When BiGaO₃ in Cm, monoclinic is calculated with r2SCAN meta-GGA (remark: elastically unstable), the elastic constant (C11) is 237 GPa, the elastic constant (C12) is 30.2 GPa, the elastic constant (C13) is 58.7 GPa, the elastic constant (C22) is 261 GPa, the elastic constant (C23) is 60.4 GPa and the elastic constant (C33) is 121 GPa.
When X1-Er₂SiO₅ is calculated with r2SCAN meta-GGA, the elastic constant (C46) is -24.7 GPa.
When K₂U₃O₈(TeO₃)₂ in P1̄, triclinic is calculated with r2SCAN meta-GGA, the elastic constant (C11) is 48.0 GPa, the elastic constant (C12) is 21.9 GPa, the elastic constant (C13) is 25.0 GPa, the elastic constant (C22) is 130 GPa, the elastic constant (C23) is 22.6 GPa and the elastic constant (C33) is 51.8 GPa.
We ran r2SCAN meta-GGA on AgCrTiS₄ in P2/m, monoclinic and found that its elastic constant (C46) is -5.9 GPa.
When SrLa₅In₄ in P4/mmm, tetragonal is calculated with r2SCAN meta-GGA, the elastic constant (C11) is 49.1 GPa, the elastic constant (C12) is 23.8 GPa, the elastic constant (C13) is 31.8 GPa, the elastic constant (C33) is 45.6 GPa, the elastic constant (C44) is 23.8 GPa and the elastic constant (C66) is 31.6 GPa.
We ran r2SCAN+rVV10 on LaYAs₂ in R3̄m, rhombohedral and found that its elastic constant (C11) is 139 GPa, its elastic constant (C12) is 39.0 GPa, its elastic constant (C13) is 52.4 GPa, its elastic constant (C33) is 128 GPa, its elastic constant (C44) is 63.9 GPa and its elastic constant (C14) is 18.8 GPa.
When Y2O2(CO3) in Ama2 is calculated with r2SCAN meta-GGA, the elastic constant (C44) is 37.6 GPa, the elastic constant (C55) is 80.4 GPa and the elastic constant (C66) is 65.1 GPa.
When Ba₅NbN₅ in Pbcm, orthorhombic is calculated with r2SCAN meta-GGA, the elastic constant (C11) is 108 GPa, the elastic constant (C12) is 43.2 GPa, the elastic constant (C13) is 51.4 GPa, the elastic constant (C22) is 105 GPa, the elastic constant (C23) is 49.4 GPa and the elastic constant (C33) is 95.1 GPa.
When PdPtAgAu in R3m, rhombohedral is calculated with r2SCAN meta-GGA, the elastic constant (C11) is 270 GPa, the elastic constant (C12) is 144 GPa, the elastic constant (C13) is 122 GPa, the elastic constant (C33) is 251 GPa, the elastic constant (C44) is 30.6 GPa and the elastic constant (C14) is -7.4 GPa.
When GaTeSe₂ in Pm, monoclinic is calculated with r2SCAN+rVV10, the elastic constant (C11) is 35.4 GPa, the elastic constant (C12) is 15.1 GPa, the elastic constant (C13) is 8.4 GPa, the elastic constant (C22) is 73.0 GPa, the elastic constant (C23) is 12.9 GPa and the elastic constant (C33) is 43.5 GPa.
When C12H14N2OS in P-1 is calculated with r2SCAN+rVV10, the elastic constant (C24) is 7.3 GPa, the elastic constant (C25) is 0.4 GPa, the elastic constant (C26) is -3.5 GPa, the elastic constant (C34) is 1.1 GPa, the elastic constant (C35) is 3.1 GPa and the elastic constant (C36) is 1.2 GPa.
We ran r2SCAN+U on NiGa₂VO₆ in C2/c, monoclinic and found that its elastic constant (C46) is 11.3 GPa.